{"formula": "LiGe", "sg": "Cmcm, orthorhombic", "xc": "r2SCAN", "magnetic moment per atom [μ_B/atom]": 0.00}
{"formula": "Li4Hg3Sn", "sg": "Im-3m, cubic", "xc": "r2SCAN", "magnetic moment per atom [μ_B/atom]": 0.00}
{"formula": "Ba2GaO3F", "sg": "I4mm, tetragonal", "xc": "r2SCAN+rVV10", "magnetic moment per atom [μ_B/atom]": 0.00}
{"formula": "NaLi2BN2", "sg": "I4/mmm, tetragonal", "xc": "HSE06", "magnetic moment per atom [μ_B/atom]": 0.00}
{"formula": "CaPb3F8", "sg": "Pm-3m, cubic", "xc": "r2SCAN", "magnetic moment per atom [μ_B/atom]": 0.00}
{"formula": "LiAlCl4", "sg": "I-4", "xc": "r2SCAN+rVV10", "magnetic moment per atom [μ_B/atom]": 0.00}
{"formula": "Cs3NaSe2", "sg": "Cmcm, orthorhombic", "xc": "r2SCAN", "magnetic moment per atom [μ_B/atom]": 0.00}
{"formula": "Na2SbO(PO4)", "sg": "P4/nmm, tetragonal", "xc": "r2SCAN", "magnetic moment per atom [μ_B/atom]": 0.00}
{"formula": "ScHfI6", "sg": "P-31m, trigonal", "xc": "r2SCAN+rVV10", "magnetic moment per atom [μ_B/atom]": 0.00}
{"formula": "Rb3AgSn4", "sg": "Pmmn, orthorhombic", "xc": "r2SCAN+rVV10", "magnetic moment per atom [μ_B/atom]": 0.00}
{"formula": "rhombohedral barium metatitanate", "sg": "R3m, rhombohedral", "xc": "HSE06+D3", "magnetic moment per atom [μ_B/atom]": 0.00}
{"formula": "Y3CSb", "sg": "Pm-3m, cubic", "xc": "r2SCAN", "magnetic moment per atom [μ_B/atom]": 0.00}
{"formula": "Ir2GaGe", "sg": "P21/m, monoclinic", "xc": "PBEsol", "magnetic moment per atom [μ_B/atom]": 0.00}
{"formula": "HfNbHS4", "sg": "P63/mmc, hexagonal", "xc": "r2SCAN+D4", "magnetic moment per atom [μ_B/atom]": 0.00}
{"formula": "bismuth(III) oxybromide", "sg": "Pnma, orthorhombic", "xc": "r2SCAN+rVV10", "magnetic moment per atom [μ_B/atom]": 0.00}
{"formula": "Zr2I3Br", "sg": "Pmn21, orthorhombic", "xc": "r2SCAN+rVV10", "magnetic moment per atom [μ_B/atom]": 0.00}
{"formula": "LiZnGa", "sg": "Imm2, orthorhombic", "xc": "PBEsol", "magnetic moment per atom [μ_B/atom]": 0.00}
{"formula": "Mo5NiGe2", "sg": "I4/mcm, tetragonal", "xc": "r2SCAN", "magnetic moment per atom [μ_B/atom]": 0.00}
{"formula": "LiMoN2H", "sg": "P3m1", "xc": "vdW-DF3-opt2", "magnetic moment per atom [μ_B/atom]": 0.00}
{"formula": "KCu3Te2", "sg": "C2/m, monoclinic", "xc": "r2SCAN", "magnetic moment per atom [μ_B/atom]": 0.00}
{"formula": "TmHg", "sg": "Pm-3m, cubic", "xc": "r2SCAN", "remark": "4f moments left out", "magnetic moment per atom [μ_B/atom]": 0.00}
{"formula": "gallium antimonate", "sg": "P2/c, monoclinic", "xc": "HSE06", "magnetic moment per atom [μ_B/atom]": 0.00}
{"formula": "RaBaPt2", "sg": "P-6m2, hexagonal", "xc": "r2SCAN", "magnetic moment per atom [μ_B/atom]": 0.00}
{"formula": "Ra2PbBi2", "sg": "Immm, orthorhombic", "xc": "r2SCAN+rVV10", "magnetic moment per atom [μ_B/atom]": 0.00}